{"compound": "Bi2BrF5", "space_group": "Immm", "method": "HSE06", "calculated band gap [eV]": 4.58}
{"compound": "CaLuCuSeS2", "space_group": "#63", "method": "HSE06", "calculated band gap [eV]": 2.12}
{"compound": "La3NSe2", "space_group": "#15", "method": "HSE06", "calculated band gap [eV]": 0.00}
{"compound": "Ca2MgIr2Sn3", "space_group": "#8", "method": "r2SCAN", "calculated band gap [eV]": 0.00}
{"compound": "Mg(SH)I", "space_group": "#186", "method": "HSE06", "calculated band gap [eV]": 4.31}
{"compound": "Tl2AgScCl6", "space_group": "#87", "method": "HSE06", "calculated band gap [eV]": 4.49}
{"compound": "BaVOF4", "space_group": "#43", "method": "HSE06", "calculated band gap [eV]": 4.16}
{"compound": "La12MgIn3", "space_group": "#123", "method": "r2SCAN", "calculated band gap [eV]": 0.00}
{"compound": "Na2ScBr5", "space_group": "#63", "method": "HSE06", "calculated band gap [eV]": 4.14}
{"compound": "AgAlTeSe", "space_group": "I212121", "method": "HSE06", "calculated band gap [eV]": 2.07}
{"compound": "LiVF3", "space_group": "#161", "method": "HSE06", "calculated band gap [eV]": 3.77}
{"compound": "CuPdGaO4", "space_group": "#74", "method": "HSE06", "calculated band gap [eV]": 0.77}